First-principles data

1. (100)-oriented spinel Li$_2$Mn$_3$O$_8$Zn surface, on: anion: r²SCAN E$_{ads}$(H) on an anion -1.50 eV
2. (0001)-oriented ErMgNi surface [No. 189], no spin: r²SCAN surface energy γ 1.19 J/m2
3. Pt2Te [P-3m1]: r2SCAN+D4 magnetic moment 0.00 μ_B/atom
4. In$_4$O$_{12}$Sn$_3$ [No. 2]: HSE06 atomic volume 12.1 Å³/atom
5. AsGeNi$_2$O$_7$Tl [No. 148]: r2SCAN+U+rVV10 atomic volume 12.5 Å³/atom
6. (100)-oriented NZr$_2$ surface [No. 141]: PBEsol surface energy γ 1.88 J/m2
7. LiNi2Ga3 [P4/mmm], (111) surface, no spin: r²SCAN surface energy γ 1.05 J/m2
8. (001)-oriented B$_2$CsIr$_2$ surface [No. 139], another cut: r²SCAN surface energy γ 0.65 J/m2
9. As$_{48}$InLa$_3$MgRh$_6$Ru$_9$ [No. 148]: r²SCAN formation enthalpy -0.54 eV per atom
10. AlSi7C7N [Pmn21]: r2SCAN+rVV10 bulk modulus B 227 GPa
11. B$_{10}$C$_{10}$Li$_9$ [No. 166]: r2SCAN+D4 magnetic moment 0.00 μ_B/atom
12. B$_4$GeNb$_4$ [No. 71]: r²SCAN ρ$_{calc}$ 7.61 g/cm^3, atomisation energy per atom 6.64 eV per atom, density of states at the Fermi level 0.46 per eV per atom
13. elemental lead [No. 225]: r²SCAN ρ$_{calc}$ 11.03 g/cm^3, atomisation energy per atom 2.82 eV per atom, density of states at the Fermi level 0.49 per eV per atom; vs observed: density = 11.36 g/cm³ (fcc, 293 K), cohesive energy = 2.03 eV per atom (fcc)
14. BSb$_6$Ti$_{10}$ [No. 162]: r²SCAN atomic volume 17.7 Å³/atom
15. In$_2$Re$_2$Ti$_3$ [No. 139]: r²SCAN atomic volume 17.9 Å³/atom
16. ScNbRu2 [F-43m], (210) surface: r²SCAN (remark: perhaps lowered by a distortion) surface energy γ 1.51 J/m2
17. ordered Mg$_{0.25}$Hg$_{0.75}$Se [No. 215], Tc$_{Hg}$: a hydrogen-like model (on r2SCAN+rVV10's band mass) (remark: a hydrogen-like estimate) donor level below the CBM 0.00 eV
18. diindium selenide [No. 166]: r2SCAN+rVV10 magnetic moment 0.00 μ_B/atom
19. SnF3 [R-3]: HSE06 theoretical bandgap energy 4.48 eV
20. AgF$_6$Pt [No. 2]: r²SCAN weighted surface energy γ̄ (Wulff shape) 0.25 J/m2, largest {hkl} Wulff area fraction 36 %, flatness of the Wulff polyhedron 1.34, elongation of the Wulff shape 1.16, Wulff crystal sphericity 0.82, formation energy at a particle size of 5 nm -1.442 eV per atom
21. AsInSe$_4$Zn$_4$ [No. 1], Cu$_{Zn}$: r2SCAN+rVV10, against HSE06's band edges ionisation energy of the Cu acceptor (E$_A$ − E$_{VBM}$) 0.93 eV, depth of the deepest CTL from the closest band edge 0.87 eV
22. B$_6$In$_2$Mo$_3$Nb$_3$Tl [No. 59], no spin: r2SCAN+rVV10 atomic volume 14.0 Å³/atom
23. OSiYb$_3$ [No. 62]: r2SCAN+rVV10 magnetic moment 0.00 μ_B/atom
24. IGZO [No. 160]: r²SCAN ρ$_{calc}$ 6.40 g/cm^3, formation energy ΔE$_{cp}$ relative to the most competing phases 22 meV atom⁻¹, atomisation energy per atom 4.46 eV per atom; vs observed: ZnInGaO4 (R-3m): density = 6.1 g/cm³ (single crystal, epitaxial film, X-ray reflectivity)